{"compound": "unsupported 7-cation-layer ZrO₂ (101) slab cleaved from the centrosymmetric orthorhombic Pbcn phase", "system": "orientation given in the axes of a 5.0 × 5.6 × 5.2 Å cell, both faces clean", "method": "HSE06 on r²SCAN+rVV10 geometries", "remark": "not checked against measurements; the Pbcn crystal isn't quite a minimum; the k-mesh can miss a band edge", "ionisation potential referenced to the higher of the two faces' vacuum levels [eV]": 7.23, "ionisation energy on the lower-vacuum-level side [eV]": 6.57, "higher-vacuum-level-side electron affinity [eV]": 2.50, "electron affinity Eea of the termination with the lower vacuum energy [eV]": 1.84, "calculated bandgap (counting any surface states) [eV]": 4.73}
{"compound": "slab model of the orthorhombic Pca21 HfO₂ (100) surface (free-standing, 2 cation layers)", "system": "polar c axis, coverage of 2 H₂O per 25 Å² on each face", "method": "r²SCAN+rVV10", "remark": "the same calculation in HSE06 missed its lab check; sensitive to the arrangement of H; the k-mesh can miss a band edge", "ionization energy (IE) from the bulk VBM to the mean vacuum level of the two faces [eV]": 6.10}
{"compound": "isolated slab with 6 metal-atom layers built from bulk antipolar Pbca Hf₀.₅Zr₀.₅O₂ in the (100) orientation", "system": "bare slab biaxially strained by -3%, Hf and Zr on alternating cation planes, indices based on a 10.0 × 5.2 × 5.1 Å unit cell", "method": "r²SCAN+rVV10", "remark": "not checked against measurements; it may have no barrier to the lower form; only metastable; the k-mesh can miss a band edge", "mean ionization potential (IP) of the top and bottom surfaces [eV]": 7.64, "Eea averaged over the two sides [eV]": 3.58, "calculated bandgap (counting any surface states) [eV]": 4.07}